gaseous Ir(thd)(CO), name: carbonyl(2,2,6,6-tetramethyl-3,5-heptanedionato)iridium by G0W0@ωB97X-D3(BJ)//ωB97X-D3(BJ) (remark: not checked against measurements) → binding energy of occupied level 7 (counted from the highest, with levels of like energy grouped) 11.5 eV, binding energy of occupied level 8 (counted from the highest, with levels of like energy grouped) 12.0 eV, binding energy of occupied level 9 (counted from the highest, with levels of like energy grouped) 13.0 eV, binding energy of occupied level 10 (counted from the highest, with levels of like energy grouped) 13.2 eV, binding energy of occupied level 11 (counted from the highest, with levels of like energy grouped) 13.3 eV, binding energy of occupied level 12 (counted from the highest, with levels of like energy grouped) 13.5 eV
gaseous Cu(OH)(iPr-amd), name: (N,N'-diisopropylacetamidinato)(hydroxo)copper by G0W0@ωB97X-D3(BJ)//ωB97X-D3(BJ) (remark: not checked against measurements) → binding energy of occupied level 7 (counted from the highest, with levels of like energy grouped) 10.7 eV, binding energy of occupied level 8 (counted from the highest, with levels of like energy grouped) 10.7 eV, binding energy of occupied level 9 (counted from the highest, with levels of like energy grouped) 10.8 eV, binding energy of occupied level 10 (counted from the highest, with levels of like energy grouped) 11.1 eV, binding energy of occupied level 11 (counted from the highest, with levels of like energy grouped) 11.3 eV, binding energy of occupied level 12 (counted from the highest, with levels of like energy grouped) 11.6 eV
gaseous MoO(NMe2)2, name: bis(dimethylamido)oxomolybdenum by G0W0@ωB97X-D3(BJ)//ωB97X-D3(BJ) (remark: not checked against measurements) → binding energy of occupied level 7 (counted from the highest, with levels of like energy grouped) 12.4 eV, binding energy of occupied level 8 (counted from the highest, with levels of like energy grouped) 13.2 eV, binding energy of occupied level 9 (counted from the highest, with levels of like energy grouped) 13.2 eV, binding energy of occupied level 10 (counted from the highest, with levels of like energy grouped) 13.7 eV, binding energy of occupied level 11 (counted from the highest, with levels of like energy grouped) 14.2 eV, binding energy of occupied level 12 (counted from the highest, with levels of like energy grouped) 15.6 eV
gaseous PhCF3, name: trifluoromethylbenzene by G0W0@ωB97X-D3(BJ)//ωB97X-D3(BJ) → binding energy of occupied level 7 (counted from the highest, with levels of like energy grouped) 15.1 eV, binding energy of occupied level 8 (counted from the highest, with levels of like energy grouped) 15.4 eV, binding energy of occupied level 9 (counted from the highest, with levels of like energy grouped) 15.5 eV, binding energy of occupied level 10 (counted from the highest, with levels of like energy grouped) 16.0 eV, binding energy of occupied level 11 (counted from the highest, with levels of like energy grouped) 16.0 eV, binding energy of occupied level 12 (counted from the highest, with levels of like energy grouped) 16.5 eV
gaseous In(NMe3), name: (trimethylamine)indium by G0W0@ωB97X-D3(BJ)//ωB97X-D3(BJ) (remark: not checked against measurements) → binding energy of occupied level 7 (counted from the highest, with levels of like energy grouped) 13.9 eV, binding energy of occupied level 8 (counted from the highest, with levels of like energy grouped) 14.7 eV, binding energy of occupied level 9 (counted from the highest, with levels of like energy grouped) 16.6 eV, binding energy of occupied level 10 (counted from the highest, with levels of like energy grouped) 16.9 eV, binding energy of occupied level 11 (counted from the highest, with levels of like energy grouped) 20.4 eV, binding energy of occupied level 12 (counted from the highest, with levels of like energy grouped) 23.0 eV
gaseous SnMe2(vinyl), name: dimethyl(vinyl)tin by G0W0@ωB97X-D3(BJ)//ωB97X-D3(BJ) (remark: not checked against measurements) → binding energy of occupied level 7 (counted from the highest, with levels of like energy grouped) 14.2 eV, binding energy of occupied level 8 (counted from the highest, with levels of like energy grouped) 14.5 eV, binding energy of occupied level 9 (counted from the highest, with levels of like energy grouped) 14.8 eV, binding energy of occupied level 10 (counted from the highest, with levels of like energy grouped) 15.7 eV, binding energy of occupied level 11 (counted from the highest, with levels of like energy grouped) 18.7 eV, binding energy of occupied level 12 (counted from the highest, with levels of like energy grouped) 22.0 eV
gaseous Ru(MeCp)(NH2), name: amido(methylcyclopentadienyl)ruthenium by G0W0@ωB97X-D3(BJ)//ωB97X-D3(BJ) (remark: not checked against measurements) → binding energy of occupied level 7 (counted from the highest, with levels of like energy grouped) 12.0 eV, binding energy of occupied level 8 (counted from the highest, with levels of like energy grouped) 12.6 eV, binding energy of occupied level 9 (counted from the highest, with levels of like energy grouped) 13.1 eV, binding energy of occupied level 10 (counted from the highest, with levels of like energy grouped) 13.7 eV, binding energy of occupied level 11 (counted from the highest, with levels of like energy grouped) 14.0 eV, binding energy of occupied level 12 (counted from the highest, with levels of like energy grouped) 14.6 eV
gaseous CoEt(CO)3, name: tricarbonyl(ethyl)cobalt by G0W0@ωB97X-D3(BJ)//ωB97X-D3(BJ) (remark: not checked against measurements) → binding energy of occupied level 7 (counted from the highest, with levels of like energy grouped) 13.9 eV, binding energy of occupied level 8 (counted from the highest, with levels of like energy grouped) 14.7 eV, binding energy of occupied level 9 (counted from the highest, with levels of like energy grouped) 14.9 eV, binding energy of occupied level 10 (counted from the highest, with levels of like energy grouped) 15.6 eV, binding energy of occupied level 11 (counted from the highest, with levels of like energy grouped) 15.6 eV, binding energy of occupied level 12 (counted from the highest, with levels of like energy grouped) 16.1 eV
gaseous W(tBu)F5, name: (tert-butyl)pentafluorotungsten by G0W0@ωB97X-D3(BJ)//ωB97X-D3(BJ) (remark: not checked against measurements) → binding energy of occupied level 7 (counted from the highest, with levels of like energy grouped) 15.1 eV, binding energy of occupied level 8 (counted from the highest, with levels of like energy grouped) 15.4 eV, binding energy of occupied level 9 (counted from the highest, with levels of like energy grouped) 15.7 eV, binding energy of occupied level 10 (counted from the highest, with levels of like energy grouped) 15.8 eV, binding energy of occupied level 11 (counted from the highest, with levels of like energy grouped) 16.0 eV, binding energy of occupied level 12 (counted from the highest, with levels of like energy grouped) 16.4 eV
gaseous TiCl4(NMe3), name: tetrachloro(trimethylamine)titanium by G0W0@ωB97X-D3(BJ)//ωB97X-D3(BJ) (remark: not checked against measurements) → binding energy of occupied level 7 (counted from the highest, with levels of like energy grouped) 12.8 eV, binding energy of occupied level 8 (counted from the highest, with levels of like energy grouped) 13.5 eV, binding energy of occupied level 9 (counted from the highest, with levels of like energy grouped) 13.8 eV, binding energy of occupied level 10 (counted from the highest, with levels of like energy grouped) 14.2 eV, binding energy of occupied level 11 (counted from the highest, with levels of like energy grouped) 15.0 eV, binding energy of occupied level 12 (counted from the highest, with levels of like energy grouped) 16.9 eV
gaseous MoCp, name: (cyclopentadienyl)molybdenum by G0W0@ωB97X-D3(BJ)//ωB97X-D3(BJ) (remark: not checked against measurements) → binding energy of occupied level 7 (counted from the highest, with levels of like energy grouped) 12.9 eV, binding energy of occupied level 8 (counted from the highest, with levels of like energy grouped) 13.2 eV, binding energy of occupied level 9 (counted from the highest, with levels of like energy grouped) 13.2 eV, binding energy of occupied level 10 (counted from the highest, with levels of like energy grouped) 13.5 eV, binding energy of occupied level 11 (counted from the highest, with levels of like energy grouped) 17.3 eV, binding energy of occupied level 12 (counted from the highest, with levels of like energy grouped) 17.8 eV
gaseous RhOF2, name: difluorooxorhodium by G0W0@ωB97X-D3(BJ)//ωB97X-D3(BJ) (remark: not checked against measurements) → binding energy of occupied level 7 (counted from the highest, with levels of like energy grouped) 15.1 eV, binding energy of occupied level 8 (counted from the highest, with levels of like energy grouped) 15.7 eV, binding energy of occupied level 9 (counted from the highest, with levels of like energy grouped) 15.9 eV, binding energy of occupied level 10 (counted from the highest, with levels of like energy grouped) 16.4 eV, binding energy of occupied level 11 (counted from the highest, with levels of like energy grouped) 17.4 eV, binding energy of occupied level 12 (counted from the highest, with levels of like energy grouped) 17.5 eV
gaseous S(NMe2)2, name: bis(dimethylamido)sulfur by G0W0@ωB97X-D3(BJ)//ωB97X-D3(BJ) → binding energy of occupied level 7 (counted from the highest, with levels of like energy grouped) 13.8 eV, binding energy of occupied level 8 (counted from the highest, with levels of like energy grouped) 14.3 eV, binding energy of occupied level 9 (counted from the highest, with levels of like energy grouped) 15.1 eV, binding energy of occupied level 10 (counted from the highest, with levels of like energy grouped) 15.3 eV, binding energy of occupied level 11 (counted from the highest, with levels of like energy grouped) 15.3 eV, binding energy of occupied level 12 (counted from the highest, with levels of like energy grouped) 15.9 eV
gaseous SiF2Cl, name: chlorodifluorosilyl radical by G0W0@ωB97X-D3(BJ)//ωB97X-D3(BJ) (remark: not checked against measurements) → binding energy of occupied level 7 (counted from the highest, with levels of like energy grouped) 16.5 eV, binding energy of occupied level 8 (counted from the highest, with levels of like energy grouped) 17.0 eV, binding energy of occupied level 9 (counted from the highest, with levels of like energy grouped) 17.4 eV, binding energy of occupied level 10 (counted from the highest, with levels of like energy grouped) 18.2 eV, binding energy of occupied level 11 (counted from the highest, with levels of like energy grouped) 19.9 eV, binding energy of occupied level 12 (counted from the highest, with levels of like energy grouped) 26.3 eV
gaseous Rh(C2H4)(CO), name: carbonyl(ethylene)rhodium by G0W0@ωB97X-D3(BJ)//ωB97X-D3(BJ) (remark: not checked against measurements) → binding energy of occupied level 7 (counted from the highest, with levels of like energy grouped) 11.1 eV, binding energy of occupied level 8 (counted from the highest, with levels of like energy grouped) 13.0 eV, binding energy of occupied level 9 (counted from the highest, with levels of like energy grouped) 14.6 eV, binding energy of occupied level 10 (counted from the highest, with levels of like energy grouped) 15.3 eV, binding energy of occupied level 11 (counted from the highest, with levels of like energy grouped) 15.5 eV, binding energy of occupied level 12 (counted from the highest, with levels of like energy grouped) 16.1 eV
gaseous MoH(CO), name: carbonylhydridomolybdenum by G0W0@ωB97X-D3(BJ)//ωB97X-D3(BJ) (remark: not checked against measurements) → binding energy of occupied level 7 (counted from the highest, with levels of like energy grouped) 16.7 eV, binding energy of occupied level 8 (counted from the highest, with levels of like energy grouped) 17.1 eV, binding energy of occupied level 9 (counted from the highest, with levels of like energy grouped) 19.9 eV, binding energy of occupied level 10 (counted from the highest, with levels of like energy grouped) 36.1 eV
gaseous GeMe2(SiH3), name: dimethyl(silyl)germanium by G0W0@ωB97X-D3(BJ)//ωB97X-D3(BJ) (remark: not checked against measurements) → binding energy of occupied level 7 (counted from the highest, with levels of like energy grouped) 14.4 eV, binding energy of occupied level 8 (counted from the highest, with levels of like energy grouped) 15.3 eV, binding energy of occupied level 9 (counted from the highest, with levels of like energy grouped) 15.8 eV, binding energy of occupied level 10 (counted from the highest, with levels of like energy grouped) 18.1 eV, binding energy of occupied level 11 (counted from the highest, with levels of like energy grouped) 22.1 eV, binding energy of occupied level 12 (counted from the highest, with levels of like energy grouped) 22.7 eV
gaseous InFI, name: fluoroiodoindium by G0W0@ωB97X-D3(BJ)//ωB97X-D3(BJ) (remark: not checked against measurements) → binding energy of occupied level 7 (counted from the highest, with levels of like energy grouped) 15.0 eV, binding energy of occupied level 8 (counted from the highest, with levels of like energy grouped) 21.1 eV, binding energy of occupied level 9 (counted from the highest, with levels of like energy grouped) 25.7 eV, binding energy of occupied level 10 (counted from the highest, with levels of like energy grouped) 25.9 eV, binding energy of occupied level 11 (counted from the highest, with levels of like energy grouped) 34.3 eV
gaseous SeH(OEt), name: ethoxohydridoselenium by G0W0@ωB97X-D3(BJ)//ωB97X-D3(BJ) → binding energy of occupied level 7 (counted from the highest, with levels of like energy grouped) 14.6 eV, binding energy of occupied level 8 (counted from the highest, with levels of like energy grouped) 16.5 eV
gaseous Ni(dmae)2, name: bis(2-dimethylaminoethoxo)nickel by G0W0@ωB97X-D3(BJ)//ωB97X-D3(BJ) (remark: not checked against measurements) → binding energy of occupied level 7 (counted from the highest, with levels of like energy grouped) 9.7 eV, binding energy of occupied level 8 (counted from the highest, with levels of like energy grouped) 9.9 eV, binding energy of occupied level 9 (counted from the highest, with levels of like energy grouped) 10.0 eV, binding energy of occupied level 10 (counted from the highest, with levels of like energy grouped) 11.2 eV, binding energy of occupied level 11 (counted from the highest, with levels of like energy grouped) 12.4 eV, binding energy of occupied level 12 (counted from the highest, with levels of like energy grouped) 12.6 eV
gaseous c-C5F10, name: decafluorocyclopentane by G0W0@ωB97X-D3(BJ)//ωB97X-D3(BJ) → binding energy of occupied level 7 (counted from the highest, with levels of like energy grouped) 18.0 eV, binding energy of occupied level 8 (counted from the highest, with levels of like energy grouped) 19.8 eV
gaseous NFBr, name: bromofluoronitrogen by G0W0@ωB97X-D3(BJ)//ωB97X-D3(BJ) (remark: not checked against measurements) → binding energy of occupied level 7 (counted from the highest, with levels of like energy grouped) 13.4 eV, binding energy of occupied level 8 (counted from the highest, with levels of like energy grouped) 16.9 eV, binding energy of occupied level 9 (counted from the highest, with levels of like energy grouped) 17.6 eV, binding energy of occupied level 10 (counted from the highest, with levels of like energy grouped) 18.0 eV, binding energy of occupied level 11 (counted from the highest, with levels of like energy grouped) 18.1 eV, binding energy of occupied level 12 (counted from the highest, with levels of like energy grouped) 18.4 eV
gaseous WH2F3, name: trifluorodihydridotungsten by G0W0@ωB97X-D3(BJ)//ωB97X-D3(BJ) (remark: not checked against measurements) → binding energy of occupied level 7 (counted from the highest, with levels of like energy grouped) 15.6 eV, binding energy of occupied level 8 (counted from the highest, with levels of like energy grouped) 16.1 eV, binding energy of occupied level 9 (counted from the highest, with levels of like energy grouped) 17.2 eV, binding energy of occupied level 10 (counted from the highest, with levels of like energy grouped) 18.0 eV, binding energy of occupied level 11 (counted from the highest, with levels of like energy grouped) 36.0 eV, binding energy of occupied level 12 (counted from the highest, with levels of like energy grouped) 36.6 eV
gaseous Ru(CO)2(N2), name: dicarbonyl(dinitrogen)ruthenium by G0W0@ωB97X-D3(BJ)//ωB97X-D3(BJ) (remark: not checked against measurements) → binding energy of occupied level 7 (counted from the highest, with levels of like energy grouped) 15.8 eV, binding energy of occupied level 8 (counted from the highest, with levels of like energy grouped) 16.7 eV, binding energy of occupied level 9 (counted from the highest, with levels of like energy grouped) 17.3 eV, binding energy of occupied level 10 (counted from the highest, with levels of like energy grouped) 18.4 eV, binding energy of occupied level 11 (counted from the highest, with levels of like energy grouped) 20.5 eV, binding energy of occupied level 12 (counted from the highest, with levels of like energy grouped) 34.1 eV